BaCrO2 (P4/mmm), -3% biaxial strain in the (001) plane by DFT (PBE) -> out-of-plane strain ε⊥ for the (001) orientation 3.059 %
Pt3LiPd (Cm) by DFT (LDA) (remark: doubtful) -> DOS within ~0.4 eV of EF 1.044 states/eV per atom